Simulation summary

amorphous InGaZnO₄ generated with a cooling rate of 270 K/ps, O atom (bonded to 3 Ga; to 1 In and 3 Ga without the defect; 2.44 Å from the defect) at an O vacancy (charge +2; the missing O was bonded to 1 In and 2 Ga; nearest metals Ga at 2.1 Å, In at 2.2 Å, Ga at 2.4 Å, Zn at 3.0 Å and Ga at 3.0 Å); DFT-r2SCAN (remark: such values missed their lab check; a learned potential made the glass; includes a lasting rearrangement of the glass); quadrupole coupling C_Q of ¹⁷O: 3.68 MHz; field-gradient asymmetry η: 0.59